First-principles data

With HSE06 on r²SCAN geometries, we obtain for a Ga atom (bonded to 4 O at 1.84 to 1.86 Å) in a-GaZnO (Ga:Zn = 1:1) (pristine structure from quench run 8) (remark: such values missed their lab check; a learned potential made the glass) a ⁷¹Ga quadrupolar coupling constant C_Q of 8.5 MHz.